La6CuIn5 [Cmmm] by r2SCAN meta-GGA -> permittivity at 633 nm (ε1) -1.2, permittivity at 633 nm (ε2) 20
triclinic Ba2UO2(PO4)2 [P-1, No. 2] by r2SCAN meta-GGA -> elastic constant (C45) -6.9 GPa, elastic constant (C46) 0.7 GPa, elastic constant (C56) 7.5 GPa
cubic Pt3Sb2S2 [I2_13, No. 199] by r2SCAN meta-GGA -> density 10.3 g/cm³
orthorhombic La4As3S [Cmmm, No. 65] by r2SCAN+rVV10 -> electrons per atom (filled shells, La 5d) 1.9, electrons per atom (filled shells, La 4f) 0.2, band centre from the Fermi level (filled shells, La 4f) -2.17 eV, electrons per atom (filled shells, As 4s) 1.5, band centre from the Fermi level (filled shells, As 4s) -10.33 eV, electrons per atom (filled shells, As 4p) 3.8
trigonal KFeCr2O8 [P-3, No. 147] by r2SCAN+U -> nearest neighbours (Cr–O) 1.60 Å, nearest neighbours (Fe–O) 1.99 Å, nearest neighbours (K–O) 2.95 Å
triclinic Fe2HfSnO6 [P1, No. 1] by r2SCAN+U -> Curie temperature 56 K, mean field temperature 82 K, Curie Weiss temperature -82 K, magnon bandwidth 11 meV
Fe2Rh3Ir4 [C2/m] by r2SCAN meta-GGA -> plasma frequency 4.19 eV, rms Fermi velocity 3.18 ×10⁵ m/s, resistivity times mean free path 10.3 ×10⁻¹⁶ Ω m², lowest plasma frequency 2.54 eV, highest plasma frequency 5.84 eV, resistivity times mean free path along best axis 5.79 ×10⁻¹⁶ Ω m²
SrPd4SbP2 [P4/mmm] by r2SCAN meta-GGA -> computed band gap with spin-orbit coupling 0.00 eV
monoclinic CaAuInGa [C2/m, No. 12] by r2SCAN meta-GGA -> mean Bader basin volume (Ca) 14.1 Å³, mean Bader basin volume (Au) 27.4 Å³, mean Bader basin volume (In) 25.6 Å³, mean Bader basin volume (Ga) 19.3 Å³
orthorhombic LaTiAsO2 [Cmcm, No. 63] by r2SCAN meta-GGA -> field gradient Vzz (La) 12.9 ×10²¹ V/m², field gradient's asymmetry (La) 0.56, quadrupole coupling size (La) 64.3 MHz, highest NQR line (La) 13.3 MHz, field gradient Vzz (Ti) -14.6 ×10²¹ V/m², field gradient's asymmetry (Ti) 0.01
trigonal Y2PoS2 [P-3m1, No. 164] by r2SCAN+rVV10 -> field gradient Vzz (Y) 2.15 ×10²¹ V/m², field gradient's asymmetry (Y) 0.00, field gradient Vzz (Po) 0.62 ×10²¹ V/m², field gradient's asymmetry (Po) 0.00, field gradient Vzz (S) -1.19 ×10²¹ V/m², field gradient's asymmetry (S) 0.00
monoclinic BiCd4O(BO3)3 [Cm, No. 8] by r2SCAN meta-GGA -> electrons per atom (filled shells, B 2p) 1.1, band centre from the valence band top (filled shells, B 2p) -4.96 eV, electrons per atom (filled shells, O 2p) 5.1, band centre from the valence band top (filled shells, O 2p) -3.26 eV
cubic Mn7Co [Im-3m, No. 229] by r2SCAN meta-GGA -> states at the Fermi level 0.85 per eV per atom
monoclinic lithium metaarsenite [P2_1/c, No. 14] by r2SCAN+rVV10 shifted to the HSE06 gap -> refractive index at 589 nm (along b) 1.82, refractive index at 589 nm (nearly perpendicular to the ab plane) 1.89, refractive index at 589 nm (at 7° from a) 1.91
monoclinic Am2TaVO6 [P2_1/c, No. 14] by r2SCAN+U -> states at the Fermi level per eV per atom of its element (Am 6d) 0.043, states at the Fermi level per eV per atom of its element (Am 5f) 3.41, states at the Fermi level per eV per atom of its element (Ta 5d) 0.064, states at the Fermi level per eV per atom of its element (V 3d) 0.047, states at the Fermi level per eV per atom of its element (O 2p) 0.073
Ca5Au6 [Immm] by r2SCAN meta-GGA -> mean Bader charge (Ca) 1.42 e, mean Bader charge (Au) -1.18 e
hexagonal HfPdZn4 [P6/mmm, No. 191] by r2SCAN meta-GGA -> shear modulus 58.0 GPa, Young's modulus 152 GPa, Poisson ratio 0.31, density 9.97 g/cm³, hydrostatic bulk modulus 130 GPa, universal anisotropy index 0.29
monoclinic Cs4V2O7 [C2/m, No. 12] by r2SCAN+SOC -> valence spin splitting 0.00 meV, valence spin splitting coefficient α 0.00 eV Å, conduction spin splitting 0.00 meV, conduction spin splitting coefficient α 0.00 eV Å
monoclinic YSc3Hf2N6 [C2/m, No. 12] by r2SCAN meta-GGA -> interband ε2 (0.5 eV) 9.8, interband ε2 (0.75 eV) 3.3, interband ε2 (1 eV) 1.3, interband ε2 (1.25 eV) 0.70, interband ε2 (1.5 eV) 0.37, interband ε2 (2 eV) 0.18
monoclinic YSc5 [Cm, No. 8] by r2SCAN meta-GGA -> net moment 0.7 μB/atom
monoclinic ZnMnTi(PO4)3 [Cc, No. 9] by r2SCAN+U -> bulk modulus 137 GPa
monoclinic Th2NpN5 [C2/c, No. 15] by r2SCAN shifted to the HSE06 gap -> refractive index at long wavelengths 2.96, electronic permittivity 8.75, refractive index at 589 nm 3.36, birefringence at long wavelengths 0.150, birefringence at 589 nm 0.064, onset of direct absorption at 1 per μm 1.92 eV
tetragonal MgBeS2 [I-42d, No. 122] by HSE06 hybrid DFT -> computed least direct gap 4.18 eV, computed band gap with spin-orbit coupling 4.16 eV
monoclinic AuCr3O8 [C2/m, No. 12] by r2SCAN+U shifted to the HSE06 gap -> refractive index at 589 nm (at 32° from c) 2.50, refractive index at 589 nm (nearly perpendicular to the ac plane) 2.63, refractive index at 589 nm (at 42° from a) 3.26